Computed values

We ran r²SCAN+rVV10 on Li7Pr2C [P2/m] and found that its volume is 22.8 Å³/atom. We ran r²SCAN+U on FeLi2O4Si [P2/c] and found that its magnetic moment per atom is 0.00 Bohr magnetons per atom. When ZnTa2O6 [Pbcn] is calculated with r²SCAN, the modulus of elasticity in shear is 71 GPa and the Young's modulus of elasticity is 189 GPa. When NaLiCl2 [P-4n2] is calculated with r²SCAN+rVV10, the mass density is 2.06 g/cm^3 and the E_coh per atom is 3.40 eV per atom. When Ca2YbTaO6 [P21/c] is calculated with r²SCAN, the magnetic moment per atom is 0.00 Bohr magnetons per atom. We ran r²SCAN+U on lead manganese oxide (Pb2Mn7O9) [Amm2] (remark: the magnetic order is undecided) and found that its magnetic moment per atom is 0.28 Bohr magnetons per atom. We ran r²SCAN on Ba5PdSn2 [Fmmm] and found that its magnetic moment per atom is 0.00 Bohr magnetons per atom. We ran HSE06 on ZrSi2S6 [C222] and found that its calculated smallest valence-to-conduction band separation at the same k-point is 3.07 eV. We ran r²SCAN on lithium copper oxide (Li5CuO3) [Immm] and found that its mass density is 2.86 g/cm^3, its E_hull (compound itself excluded from the hull) is 81 meV/atom and its E_coh per atom is 3.93 eV per atom. We ran r²SCAN on sodium lithium molybdenum oxide (NaLi3MoO5) [P-1] and found that its volume is 9.7 Å³/atom. When 6H-H3MgRb is calculated with a fit to the RPA's screening (on r²SCAN's bands), the reciprocal screening length is 1.20 Å⁻¹. We ran r²SCAN on cobalt zinc silicide (Co4ZnSi3) [R3] and found that its volume is 11.0 Å³/atom. When lithium molybdenum oxide (LiMoO2) [C2/c] is calculated with r²SCAN, the mass density is 6.14 g/cm^3, the E_hull (compound itself excluded from the hull) is 116 meV/atom and the E_coh per atom is 5.21 eV per atom. We ran BEEF-vdW on niobium silicide (Nb3Si) [Cmcm] (compare: mixture) and found that its BEEF-vdW formation energy is -0.403 eV per atom, its BEEF-vdW ensemble standard deviation of the formation energy is 0.113 eV per atom, its ensemble uncertainty of the reaction energy for formation from the competing phases is 17 meV/atom and its proportion of ensemble members predicting it to be more stable than the competing-phase mixture is 0.0 %. When manganese bismuth antimonide (Mn3BiSb) [P-6m2] is calculated with r²SCAN, the mass density is 7.78 g/cm^3, the E_hull (compound itself excluded from the hull) is 116 meV/atom, the E_coh per atom is 2.91 eV per atom and the electronic density of states at the Fermi level N(EF) is 0.37 per eV per atom. We ran r²SCAN on Mn2SSe [P4mm] and found that its formation energy is -0.96 eV per atom. When calcium magnesium zinc phosphide (CaMg4ZnP4) [Pm] is calculated with r²SCAN+rVV10, the magnetic moment per atom is 0.00 Bohr magnetons per atom. We ran r²SCAN on cerium platinum silicide (CePtSi) [Imm2] and found that its formation energy is -1.17 eV per atom. We ran PBE on YRh2Si2 [I4/mmm] and found that its volume is 16.5 Å³/atom. When Br4Eu3Mg2P2 [P-3m1] is calculated with r²SCAN+rVV10, the formation energy is -1.76 eV per atom. We ran r²SCAN on C3Cu2N3Ni [Cmc21] and found that its largest atom-resolved magnetic moment is 0.89 μB, its magnetization is 0.00 T and its magnetic energy difference ΔE = E_other − EFM (lowest-energy other order) is -5 meV per magnetic atom. We ran G0W0 from r²SCAN, before the exciton on O6P2Zn [C2] and found that its calculated Eg (G0W0, no excitonic correction) is 8.47 eV. We ran r²SCAN on spinel Co3O4 and found that its mass density is 6.14 g/cm^3, its E_hull (compound itself excluded from the hull) is -98 meV/atom and its E_coh per atom is 5.01 eV per atom. When Co3O4 (Fd-3m) is measured, the density is 6.07 g/cm³ (288 to 298 K) and the cohesive energy is 4.6535 eV per atom (cubic, 0 K). We ran r²SCAN on lutetium magnesium nickel phosphide (LuMgNi2P2) [P63/mmc] and found that its mass density is 6.95 g/cm^3, its E_hull (compound itself excluded from the hull) is 2 meV/atom, its E_coh per atom is 4.68 eV per atom and its electronic density of states at the Fermi level N(EF) is 0.36 per eV per atom.